As• defect bonded to one each of Al, Ga and In near the Al2O3/In0.5Ga0.5As(001) (As-terminated) interface, 1.0 Å into the In0.5Ga0.5As from interface 2, the lower As-terminated (001) face of In0.5Ga0.5As against Al2O3, total charge 0, reaction: As-H + HCl → As-Cl + H2
functional: RPBE
remark: one path at one site in one model; an end point may not be fully relaxed; more than one step, with one saddle converged; not checked against measurements
energy of the transition state relative to the neutral passivated site alone and HCl in the gas: 2.40 eV

near-interface Si dangling bond with three Si back-bonds at HfO2/Si(001), 0.7 Å into the Si from interface 2, the lower (001) face of Si against HfO2, total charge 0, reaction: among the atoms of Si-H + HCl, a step that breaks Si-H, O-H and Hf-Cl and forms Si-Cl, Hf-Cl, Hf-H and H-H
functional: RPBE
remark: one path at one site in one model; a more direct path may be much lower; not checked against measurements
energy of the transition state relative to the neutral passivated site alone and HCl in the gas: 1.98 eV

gallium dangling bond back-bonded to three nitrogen atoms near the interface of SiO2 on polar Al0.25Ga0.75N faces, 0.6 Å into the Al0.25Ga0.75N from interface 1, the metal face, (0001), of Al0.25Ga0.75N against SiO2, total charge 0, reaction: among the atoms of Ga-H + HCl, a step that breaks Ga-O, Ga-H and Cl-H and forms Al-Cl and H-H
functional: r2SCAN+rVV10
remark: one path at one site in one model; a more direct path may be much lower; an end point may not be fully relaxed; may include a change elsewhere in the stack; more than one step, with one saddle converged; not checked against measurements
energy of the transition state relative to the neutral passivated site alone and HCl in the gas: 0.49 eV